| Formula | System | Theory | Result |
|---|---|---|---|
| gaseous BiH⁺ | doublet, cation of: bismuth monohydride | ωB97X-D3(BJ) | zero-point energy EZP 0.121 eV; harmonic vibrational wavenumber 1950 1/cm |
| gaseous GaH2(SMe)⁻ | doublet, anion of: dihydrido(methanethiolato)gallium | ωB97X-D3(BJ) | zero-point energy EZP 1.380 eV; lowest vibrational frequency in the harmonic approximation 103 1/cm; highest harmonic frequency 3122 1/cm |